Simulation summary

rev-vdW-DF2 run on reaction Rh(acac)(cod)* → Rh(cyclo[CH2CH2CHCHCH2CHCHCH])(acac)* + H* on Rh(111) precovered with 5.1 H per nm², 1.57 nm² cell, acac: acetylacetonate, cod: 1,5-cyclooctadiene finished: C–H distance in the transition state, breaking bond = 1.56 Å, TS imaginary mode frequency with a frozen slab (absolute value) = 828 1/cm, net QTAIM charge on the adsorbate in the transition state = -0.37 e, ZPE difference between transition state and initial state = -0.19 eV
rev-vdW-DF2 run on the reaction CH3CH* + O* → CH2CH* + OH* on Ru(10-11) finished: C–H distance in the transition state, breaking bond = 1.45 Å, d_TS(H-O), forming bond = 1.35 Å, TS imaginary mode frequency with a frozen slab (absolute value) = 1483 1/cm, net QTAIM charge on the adsorbate in the transition state = -1.07 e, ZPE difference between transition state and initial state = -0.15 eV
rev-vdW-DF2 run on formation of surface-bound C6H6 and H from adsorbed cyclo[CH2CHCHCHCHCH] on Mo(110) finished: C–H distance in the transition state, breaking bond = 1.43 Å, TS imaginary mode frequency with a frozen slab (absolute value) = 859 1/cm, net QTAIM charge on the adsorbate in the transition state = -1.09 e, ZPE difference between transition state and initial state = -0.10 eV
rev-vdW-DF2 run on conversion of adsorbed CCHCHCHC(C)O and adsorbed oxygen into adsorbed CCHCHCC(C)O and adsorbed OH on Ir(211) finished: C–H distance in the transition state, breaking bond = 1.37 Å, d_TS(H-O), forming bond = 1.31 Å, TS imaginary mode frequency with a frozen slab (absolute value) = 1557 1/cm, net QTAIM charge on the adsorbate in the transition state = -1.50 e, ZPE difference between transition state and initial state = -0.17 eV